AlIn5Sb6 (space group P3m1)
functional: PET-MAD-S 1.6 (machine-learned potential)
formation energy per atom: -0.22 eV/atom

PdFe3B2 (space group Fmm2)
functional: SevenNet-l3i5 (machine-learned potential)
formation energy per atom: -0.19 eV/atom

europium(III) oxychloride (space group R-3m)
functional: PBEsol
lowest optical phonon frequency at Γ (imaginary shown as negative): 73.85 1/cm

Zn2AgNi2Ca (space group P-3m1)
functional: PBEsol
elastic modulus C33: 75.45 GPa
elastic modulus C44: 32.70 GPa
Poisson's ratio (Voigt–Reuss–Hill average): 0.307
longitudinal sound speed in the polycrystalline material: 4.269 km s⁻¹
transverse wave speed cT in a polycrystalline solid: 2.252 km s⁻¹
Debye temperature from elastic constants: 296.4 K

Al2Ga3As3P2 (space group Cm), shear strain of +2.25% between the [001] and [010] directions
functional: PBEsol
lowest optical phonon frequency at Γ (imaginary shown as negative): 68.47 1/cm

HgBa2P2 (space group I4/mmm)
functional: PET-OMat-S (machine-learned potential)
formation energy per atom: -0.81 eV/atom

Sn2Pt3Ti3Si (space group P3m1)
functional: SCAN+rVV10
computed direct gap Eg,dir: 1.481 eV

Cs2Cu2Cl2IBr (space group Amm2)
functional: HSE06
computed electronic band gap: 3.38 eV

TiInSi (space group Cmcm)
functional: r²SCAN
formation energy per atom: -0.27 eV/atom

RhNiCa2 (space group Immm)
functional: LDA
mean atomic volume: 17.7 A^3/atom

L12 Ni3Fe (space group Pm-3m), -3% uniaxial strain along [110]
functional: r²SCAN+rVV10
density of states within about 0.2 eV of the Fermi energy: 0.579 states/eV per atom
Fermi velocity averaged over the Fermi surface: 3.898 10⁵ m/s
spin polarization near EF: -55.28 %
maximum atom-resolved spin moment: 3.180 μB
energy difference ΔE with respect to the unstrained lattice: 10.47 meV per atom
uniaxial stress (+ tensile, − compressive): -10.76 GPa
measured: unstrained Ni3Fe (Cu3Au type (L1_2), Pm-3m): ordered moment = 2.97 μB (for Fe, 298 K, neutron diffraction and magnetization)

VSrAsO6 (space group P312)
functional: HSE06
remark: doubtful
directionally averaged hole effective mass (harmonic mean): 6.797 m_0